Calculated properties

According to r²SCAN + a Boltzmann size-effect model, LaCu2Si2 in I4/mmm ((110) top surface, current along [1-11], single crystal with fully diffuse surfaces) (remark: not checked against measurements; its bulk resistivity comes from a calculation that missed its lab check) has a square-wire resistivity at 295 K (5 nm wide) of 38.0 μΩ cm, a square-wire resistivity at 295 K (10 nm wide) of 25.5 μΩ cm and a square-wire resistivity at 295 K (20 nm wide) of 18.9 μΩ cm.
According to LAK on r²SCAN geometries, an In atom (bonded to 6 O; 3.80 Å from the defect) at interstitial H (charge -1; as H on metal; nearest metals Zn at 1.6 Å, Zn at 2.2 Å, Zn at 2.7 Å, In at 2.8 Å and Zn at 3.0 Å) in amorphous ternary oxide containing indium and zinc in a mole ratio of 2 to 1 (remark: such values missed their lab check, which had only other elements; a learned potential made the glass; usually not the lowest form at this charge; includes a lasting rearrangement of the glass) has a quadrupole coupling C_Q of ¹¹⁵In of 134 MHz.
At the RPBE//rev-vdW-DF2 level, the reaction Mo(CH2CHCH2)Cp(CO)2* → Mo(cyclo[CCHCHCHCH])(CH2CHCH2)(CO)2* + H* on Mo(110) precovered with 9.1 NH per nm² (1.75 nm² cell) (remark: the layer has a lower arrangement that the search missed; the barrier may be too high, as the path starts above the reactants' lowest state; the layer rearranges into a higher form than its reference, and a lower one may exist) shows an energy of the transition state relative to the gas-phase reactant of 3.41 eV and an energy of the transition state less that on the clean surface, both relative to the gas of 4.46 eV.
At the HSE06 on r²SCAN geometries level, a Zn atom (with a share of the trapped electrons; neighbours O at 1.95, 2.02 and 2.12 Å; nearest metal Zn at 2.48 Å; 1.62 Å from the defect) at an O vacancy (charge 0; the missing O was bonded to 4 Zn; nearest metals Zn at 1.6 Å, Zn at 1.8 Å, Zn at 1.9 Å, Zn at 2.1 Å and Zn at 3.5 Å) in amorphous ternary oxide containing indium and zinc in a mole ratio of 1 to 3 (remark: such values missed their lab check; a learned potential made the glass) shows a quadrupole coupling C_Q of ⁶⁷Zn of 22.0 MHz and a field-gradient asymmetry η of 0.56.